DFT results

Crystal	Space group	Case	Functional	Remark	Result
[CrO2F2(OH)]⁻ anion in water	-	trigonal bipyramidal, S = 0	ωB97M-V/SMD//B3LYP-D4 with no outer waters	-	lowest Wiberg bond order from Cr to F 0.47; highest Wiberg bond order from Cr to F 0.52; Wiberg bond order from Cr to oxo 1.82; Wiberg bond order from Cr to hydroxide 0.67
bare (110) face of tungsten	-	trimethoxy(propyl)silane adsorbed, 1.13 nm² periodic slab model	r2SCAN+rVV10	the adsorbed molecule has a nearly broken bond	shortest distance from the molecule's Si to the surface's W 2.61 Å; shortest distance from the molecule's O to the surface's W 2.15 Å; elongation of the molecule's most stretched Si-O bond on adsorption 26 %; net Bader charge of the adsorbed molecule -0.95 e
amorphous InGaZnO4 (a-InGaZnO4)	-	O atom (bonded to 2 In and 1 Ga; 2.53 Å from the defect) at interstitial H (charge -1; as a hydroxyl; nearest metals In at 2.6 Å, Zn at 2.6 Å, Ga at 2.7 Å, Ga at 2.8 Å and In at 3.0 Å)	r2SCAN	not checked against measurements; a learned potential made the glass; metals trap two of the electrons, and in HSE06 such forms are almost never as stable as charge +1; includes a lasting rearrangement of the glass; without the cell's charged background, about 0.2 eV higher per unit of positive charge; with the core hole its sign may differ	initial-state O 1s binding-energy shift (relative to its element's mean in the defect-free film) -0.55 eV; initial-state O 1s binding-energy shift (relative to the same atom without the defect) -0.06 eV
CH2 on am-Al2O3 with a surface OH concentration of 7.2×10¹⁴ cm⁻²	-	molecular adsorbate, areal density 0.90 nm⁻²	r2SCAN+rVV10	one small patch, and a learned potential made the glass; the surface is metastable, as it has a lower form; at best metastable, as a reacted form is lower in r2SCAN+rVV10; a bond of the surface opens	net Bader charge on the adsorbate -0.22 e; vacuum level shift on adsorption -0.64 eV; magnitude of the adsorbate's Hirshfeld spin moment 0.00 μB
loss of one F atom from adsorbed SiCl2F2 to the surface, forming SiCl2F* and F*, on Si-terminated CoSi2(111)	-	-	harmonic transition-state theory on RPBE//rev-vdW-DF2	-	log10 of the backward rate constant in s⁻¹ (300 °C, per site at unit coverages) -0.6; log10 of the reaction probability per collision from the gas (300 °C) -17.6
bare (111) face of copper	-	reaction Hf(NMe2)4 → Hf(NMe2)3* + NMe2* (Hf(NMe2)4 = tetrakis(dimethylamido)hafnium) at a full inhibitor layer of butylamine (bound by BuNH2 → C4H10N* + ½ H2; 6.1 per nm²), 1.48 nm² periodic slab model	optB88-vdW//r2SCAN+rVV10	not checked against measurements; a surface atom is drawn up, over an unknown barrier; from a constrained structure, not a true saddle; its electronic state is in doubt	transition-state energy (relative to the separated reactants) 2.90 eV; activation barrier (from the adsorbed state) 3.55 eV
amorphous oxide with a metal composition of In:Ga:Zn = 5:1:3	-	O atom (neighbours Ga at 1.85 Å (which has 4 O), In at 2.06 Å (4 O), In at 2.14 Å (5 O); 2.52 Å from the defect) at an O vacancy (charge 0; the missing O was bonded to 4 In; nearest metals In at 1.8 Å, In at 2.2 Å, In at 2.3 Å, In at 2.5 Å and In at 3.7 Å), 1 eV smearing, energy calibration from the experimental ZnO peak position	r2SCAN with half a core hole	such values missed their lab check; a learned potential made the glass	onset of the O K-edge absorption (where the cross-section reaches 0.25 Mb) 531.05 eV; centroid of the O K-edge absorption (over 528 to 548 eV) 538.56 eV; peak energy of the O K-edge absorption (1st of 4 peaks) 534.1 eV; peak energy of the O K-edge absorption (2nd of 4 peaks) 537.8 eV; peak energy of the O K-edge absorption (3rd of 4 peaks) 539.4 eV; peak energy of the O K-edge absorption (4th of 4 peaks) 541.4 eV
reaction IrCp(CO)2(g) + 1/4 CH3OH(g) → Ir(s) + CpH(g) + 9/4 CO(g)	-	-	ωB97M-V with measured sublimation enthalpies	this method missed its lab check	reaction enthalpy at 298 K 0.97 eV
PtAl	P213	Pt on Al's site paired with one Al vacancy	PBEsol + transition-state theory with r2SCAN vibrations	the same calculation in r2SCAN missed its lab check on diffusion in compounds	log10 of the defect's own diffusion coefficient in cm²/s at 300 °C -12.8
tetragonal (P42/nmc) Hf0.5Zr0.5O2 with Mn on 9.38% of the cation sites and compensating vacancies on 4.69% of the O sites	-	stress-free, one quasi-random Zr15Hf14Mn3O61 cell	PBEsol	not checked against measurements; the tetragonal cell is distorted, and is tetragonal only on average	calculated band gap (counting any defect levels) 1.44 eV
the gas-phase dissociative ionization e⁻ + GeH3(NHtBu) → GeH3 + NHtBu⁺ (rearranged) + 2 e⁻	-	-	r2SCAN-D4//ωB97X-D3(BJ)	not checked against measurements	thermochemical threshold energy at 0 K 8.07 eV
TiSi2	Fddd	He migration by the interstitial mechanism, with a the shortest axis and c the longest, in the slowest direction, along [010]	PBEsol + harmonic transition-state theory on rescaled r2SCAN geometries and vibrations	not checked against measurements; most of the impurity would be trapped at vacancies, so a measured diffusivity would be lower	log10 of the diffusivity in m²/s (100 °C) -10.2; log10 of the diffusivity in m²/s (400 °C) -8.8; log10 of the diffusivity in m²/s (800 °C) -8.1; activation energy of diffusion (Arrhenius slope at 400 °C) 0.24 eV; log10 of the diffusion prefactor D0 in m²/s (400 °C) -7.0